{"formula": "CuIrLa4", "sg": "#11", "xc": "r²SCAN", "plasma frequency ωp [eV]": 2.77, "root-mean-square Fermi velocity [×10⁵ m/s]": 2.73, "ρλ [×10⁻¹⁶ Ω m²]": 19.1, "lowest plasma frequency ωp [eV]": 2.32, "ħω_p (max) [eV]": 3.26, "ρ0λ along the best axis [×10⁻¹⁶ Ω m²]": 14.2}
{"formula": "WYN3", "sg": "#40", "xc": "r2SCAN shifted to the HSE06 gap", "na(589 nm)": 2.77, "refractive index for 589 nm light polarised parallel to the b-axis": 2.68, "refractive index at 589 nm for light polarized along c": 2.76}
{"formula": "Al2IrNiFe2Mn2", "sg": "#115", "xc": "r²SCAN", "5d-projected electron count per Ir site in the occupied bands": 8.2, "normalized first moment of the occupied Ir 5d projected density of states about EF [eV]": -3.33, "3p-projected electron count per Al site in the occupied bands": 2.6, "normalized first moment of the occupied Al 3p projected density of states about EF [eV]": -3.73}
{"formula": "BiSn4Sb5", "sg": "#139", "case": "Mössbauer hyperfine parameters of 119Sn", "xc": "r2SCAN+rVV10", "mean IS (vs. CaSnO3 or SnO2) [mm/s]": 2.53}
{"formula": "Mo2ScY", "sg": "#99", "xc": "r²SCAN", "DOS(EF) [per eV per atom]": 0.87}
{"formula": "Mo4TaSi3", "sg": "#140", "xc": "r²SCAN", "L*": 79, "redness (a*)": -1, "b*": 5, "C* value in CIELAB color space": 6}
{"formula": "Ga2CuLa", "sg": "#65", "xc": "r²SCAN", "4s-projected electron count per Ga site in the occupied bands": 1.1, "normalized first moment of the occupied Ga 4s projected density of states about EF [eV]": -6.35, "4p-projected electron count per Ga site in the occupied bands": 2.3, "normalized first moment of the occupied Ga 4p projected density of states about EF [eV]": -2.44}
{"formula": "Sc2HfInC", "sg": "P4/mmm", "xc": "r²SCAN", "worst-axis resistivity scaling figure of merit ρ0 × λ [×10⁻¹⁶ Ω m²]": 23.5}